wurtzite aluminum nitride in P63mc, vacancy on the N sublattice, in the q = +3 charge state / HSE (remark: a lower structure may have been missed; this charge state may not be the stable one) / aluminum–vacancy separation for the 3 closest aluminum atoms: 2.28 Å / vacancy–Al distance (4th nearest Al atom): 2.56 Å
zinc-blende aluminum arsenide in F-43m, vacancy on the As sublattice, in the q = +3 charge state / GGA-PBEsol (remark: a lower structure may have been missed; this charge state may not be the stable one) / aluminum–vacancy separation for the 4 closest aluminum atoms: 3.04 Å